Calculated properties

TiTa4N6 (No. 182)
functional: PBEsol
shear modulus: 204 GPa
Young's modulus: 498 GPa

Mg2MnCu3Sb3 (No. 44), double counting: fixed, bands: r2scan, kelvin: 600
functional: r2SCAN+DMFT at 600 K with a fixed double counting
resistivity's change with a tenth of the assumed scattering rate: 27 %
paramagnet's electronic thermal conductivity at 600 K by DMFT: 5.5 W/(m K)

GeSiTe3 (No. 5), temperature: 300
functional: derived from AMSET without the carriers' screening of phonons (r2SCAN's bands fitted to HSE06's, with spin-orbit coupling), and from the phonons' Boltzmann equation (r2SCAN+rVV10)
peak figure of merit with electrons at 600 K for the lattice scaled from 300 K: 1.21

HfNbO3N (No. 4)
functional: DD-RSH-CAM with spin-orbit coupling
computed excess of the least direct gap over the band gap by DD-RSH-CAM: 0.15 eV

CsNdS2 (P63/mmc)
functional: r2SCAN+rVV10
lattice thermal conductivity in its best direction at 300 K by the Boltzmann equation in r2SCAN: 4.05 W/(m K)

In7Se2S7 (P3m1)
functional: r2SCAN+rVV10
width of the clear window above the lowest plasmon: 1.59 eV
width of the hyperbolic range of photon energy: 0.59 eV
chroma C*: 9
lightness L*: 54
redness a*: 0.00
yellowness b*: -9

Hf5Ge3B (P63/mcm), (11-20) surface
functional: r²SCAN
surface energy: 1.95 J/m²

CsVS2 (No. 122)
functional: r²SCAN
volume: 29.7 Å³ per atom

ThSn2N(010) surface (No. 63)
functional: r2SCAN+rVV10
work function: 4.51 eV

TaVRe2 (Fm-3m)
functional: r²SCAN
lowest optical vibration at Γ: 177 cm⁻¹
highest vibration at Γ, without the longitudinal shift: 240 cm⁻¹

Er4Pt3Ga (Pmm2)
functional: r²SCAN
density: 12.73 g/cm³
energy above competing phases: 13 meV/atom
states at Fermi level: 0.60 per eV per atom

Mo4C15O3N4Cl8 (No. 38)
functional: r2SCAN, for the best-conducting or the mean polarisation
energy of the lowest plasmon for the best-conducting or the mean polarisation: 2.28 eV